- w-InN, biaxially strained by -0.75% in the (11-20) plane: MACE-MPA-0 (machine-learned potential) lowest optical phonon at the zone centre (negative if imaginary) 90.29 cm⁻¹
- orthorhombic GeSi7 [Amm2, no. 38]: CHGNet 0.3.0 (machine-learned potential) lowest optical phonon at the zone centre (negative if imaginary) 96.75 cm⁻¹
- SnGe2O6 [C2/c]: PET-MAD-S 1.6 (machine-learned potential) lowest optical phonon at the zone centre (negative if imaginary) 87.40 cm⁻¹
- orthorhombic Nb3Cr3Ga2 [Pmm2, no. 25]: PET-OMat-S (machine-learned potential) lowest optical phonon at the zone centre (negative if imaginary) 111.1 cm⁻¹
- NaPAsI [P4mm]: PBEsol lowest optical phonon at the zone centre (negative if imaginary) 52.46 cm⁻¹
- trigonal MgSnN2 [P3m1, no. 156], biaxially strained by -1% in the (0001) plane: WC lowest optical phonon at the zone centre (negative if imaginary) 120.4 cm⁻¹
- CdZnS2 [P-4m2]: BLYP lowest optical phonon at the zone centre (negative if imaginary) 76.47 cm⁻¹
- hexagonal Ag2Hg [P6/mmm, no. 191], at the lattice parameters of Ag2Bi: MACE-MPA-0 (machine-learned potential) lowest optical phonon at the zone centre (negative if imaginary) -47.75 cm⁻¹
- tetragonal LiTlSnAs2 [P-4m2, no. 115]: MACE-MPA-0 (machine-learned potential) lowest optical phonon at the zone centre (negative if imaginary) 41.54 cm⁻¹
- ZnSiO3 [R32]: rigid-ion Morse (force field) lowest optical phonon at the zone centre (negative if imaginary) 146.0 cm⁻¹
- rhombohedral SnSi3O8 [R3m, no. 160]: MACE-MPA-0 (machine-learned potential) lowest optical phonon at the zone centre (negative if imaginary) -211.4 cm⁻¹
- TiNbRu2 [Fm-3m]: MACE-MPA-0 (machine-learned potential) lowest optical phonon at the zone centre (negative if imaginary) 166.4 cm⁻¹